Sr$_2$Pd$_4$P$_3$Sb [P$\bar{4}$m2, no. 115], neutral interstitial H atom (H$_{i}$), supercell size: 30 atoms, reference: pure elements / r2SCAN+SOC (remark: doubtful: it includes the strain energy of another functional's geometry) / E$_{form}$ 0.3 eV
Ga$_6$NPAs$_4$ [Cm, no. 8], neutral antisite As on the Ga sublattice (AsGa) (site 4 of 6), supercell size: 36 atoms, reference: pure elements / PET-MAD-S 1.6 (machine-learned potential) / E$_{form}$ 1.6 eV